Computed values

| formula | method | remark | log10 of the backward rate constant in s⁻¹ (300 °C, per site at unit coverages) | log10 of the reaction probability per collision from the gas (300 °C) |
|---|---|---|---|---|
| surface reaction SiCl3N(C(CH3)(NCH(CH3)2))(CH(CH3)2)(ads) → SiCl2N(C(CH3)(NCH(CH3)2))(CH(CH3)2)(ads) + Cl(ads) on NiSi(111) with Ni/Si termination | harmonic transition-state theory on optB88-vdW//rev-vdW-DF2 | the same calculation in rev-vdW-DF2 missed its lab check on barriers | -7.4 | -2.3 |